- MnFe3Al (P21/c), (12-3) surface: DFT-r2SCAN surface formation energy 2.1 J/m2
- MgGa6GeAs8 (F-43m, No. 216), (331) surface plane: DFT-r2SCAN surface formation energy 0.8 J/m2
- Co2Rh (Fd-3m, No. 227), (211) surface plane: DFT-r2SCAN surface formation energy 2.5 J/m2
- Fe5Co2Al7 (P2/m, No. 10), (20-1) surface plane: DFT-r2SCAN surface formation energy 2.3 J/m2
- Y2PdAs2 (P6_3/mmc, No. 194), (10-13) surface plane: DFT-r2SCAN surface formation energy 1.2 J/m2
- SrCaVWO6 (P-1, No. 2), (111) surface plane: DFT-r2SCAN surface formation energy 1.4 J/m2
- Mn6Si2B (P-62m, No. 189), (20-21) surface plane: DFT-r2SCAN surface formation energy 1.9 J/m2
- CsFeMoO5 (P212121), (001) surface: DFT-r2SCAN surface formation energy 0.5 J/m2